Simulation summary

With PBEsol ΔSCF on r²SCAN+rVV10 geometries, we obtain for a C atom (bonded to O and Co; one of 2 alike) of intact adsorbed dicobalt hexacarbonyl tert-butylacetylene on bare TiSi2 (001) substrate (C54 phase) (coverage = 0.64/nm2) (remark: its lab check passed, but had no case like this; the thin slab distorts; the surface is metastable, as it has a lower form; partly dissociated, with a bond stretched by over 18%) a C 1s BE (vs. EF, one-point calibration to experiment) of 286.16 eV.

Calculations on [Co(SO4)2(H2O)4]− in water (octahedral, singlet, ligand bound by 2 sulfuryl O; ligand, in any protonation state: sulfate) with ωB97M-V/SMD//B3LYP-D4 with no outer waters yield a WBI(Co–O), ligand sulfuryl group of 0.39 and a Wiberg bond index (WBI) of the Co–water bond of 0.36.

With transition-state theory on r²SCAN+rVV10, we obtain for an individual Pd atom on an uncovered GaAs(110) substrate (remark: this method missed its lab check on barriers; it lies within the top layers, so is no ordinary adatom) a hopping rate per path in the easiest direction at 25 °C of 25000 s⁻¹, a hopping rate per path in the easiest direction at 100 °C of 930000 s⁻¹, a hopping rate per path in the easiest direction at 250 °C of 5.8e+07 s⁻¹ and a hopping rate per path in the easiest direction at 400 °C of 5.8e+08 s⁻¹.

Calculations on HfO2:(Y,Mo) in the polar Pca2₁ phase, on 12.5% and 6.25% of cation sites respectively (cell and ions relaxed to zero stress, single Hf26Y4Mo2O64 SQS cell) with r²SCAN+rVV10 yield a V per cation of 33.83 Å³ and a mean polar shift of the anions from ideal fluorite positions of 0.266 angstrom.

With HSE06 on r²SCAN geometries, we obtain for an O atom (bonded to 3 Ga; 3.81 Å from the defect) at an O vacancy holding two H (charge 0; as two H on metals; the missing O was bonded to 2 In and 2 Ga; nearest metals Ga at 2.2 Å, Ga at 2.2 Å, In at 2.3 Å, In at 2.8 Å and In at 3.4 Å) in amorphous oxide of In and Ga in the atomic ratio 1:1 (remark: such values missed their lab check; a learned potential made the glass) a C_Q(¹⁷O) of 4.95 MHz.

With DD-r²SCAN, we obtain for substitutional zinc on the tin site in cassiterite (tin(IV) oxide) (total spin moment of 3 μB in the +1 charge state and 2 μB in the 0 charge state) (remark: the same atoms are lower as another defect) a mass-weighted lattice relaxation ΔQ between the +1 and 0 charge states of 3.37 amu^½ Å and a peak atomic displacement for the +1/0 charge-state pair of 0.26 angstrom.

With r2SCAN, we obtain for substitutional iridium on the indium site in bixbyite diindium trioxide (6-coordinate In site, mean In–O bond length 2.18 Å, spin-only moments 3 μB (charge +3) and 2 μB (charge +2)) (remark: one charge would lose its carrier to a band; such values missed their lab check) a PL band width W(0 K) for electron capture by the +3 state of 0.36 eV.

Calculations on the silicon–aluminum complex (Si_Y–Al_Y) in cubic yttrium sesquioxide (charge +1, C1 symmetry, local vibrational mode: the 3rd highest of 5, mainly a stretch of O-Si) with r2SCAN (remark: its lab check passed, but had no case like this) yield a harmonic wavenumber of 769 cm⁻¹, a harmonic vibrational frequency with silicon-30 substituted for the defect's silicon-28 atom of 761 cm⁻¹ and an ω_harm (¹⁶O→¹⁸O, one O at 1.69 Å from defect Si) of 749 cm⁻¹.

With r2SCAN, we obtain for Mg at the Σ5 (001) twist grain boundary in fcc Rh (substituting for Rh, 1.38 solute atoms per nm²) a closest Mg-Rh approach of 2.77 angstrom, a Bader charge of the Mg solute of 1.61 e and a normal expansion relative to the clean grain boundary of 0.01 angstrom.

Calculations on the SiH2I adsorbate on the NiSi(111) slab with mixed Ni–Si termination and a pre-existing Cl adlayer of 6.9 atoms/nm² (slab cell with a surface area of 1.16 nm²) with r²SCAN+rVV10//rev-vdW-DF2 (remark: the same calculation in rev-vdW-DF2 missed its lab check on clean surfaces) yield a formation energy referenced to gas-phase SiH4, HI and H2 of -1.29 eV and an adsorption energy difference from the bare surface (positive if weaker) of 0.67 eV.

Calculations on 2H-WS2:I (P63/mmc, 6.25% S-site substitution, [I] = 2.3×10²¹ cm⁻³) (neutral dopants periodically arranged in the layered bulk, cell fixed to the undoped r2SCAN+rVV10 one, spin-orbit interaction omitted) with r²SCAN on r²SCAN+rVV10 geometries (remark: not checked against measurements) yield a change in VBM energy due to doping, with the host atom cores as reference of -0.009 eV, a fraction of spectral weight preserved at the valence band edge of 94 %, an I contribution to the valence band maximum of 0.4 %, a dopant-induced CB edge shift (host-core reference) of -0.270 eV, an unfolded weight at the conduction band edge Ec of 82 % and an I character at the bottom of the conduction band of 6.0 %.

Calculations on Cu substituting for In near the a-HfO2/a-In3GaZn2O8 interface (a-In3GaZn2O8 side, 0.6 Å from interface 2, site with 6 O nearest neighbors) with HISS (remark: one site in one model; includes a wider rearrangement of the stack; involves a charge at which the stack's own anions bond to each other; not converged with the cell's size; a broken-symmetry spin state) yield an effective electron correlation energy, U_eff, of the defect in charge state +1 of 0.36 eV.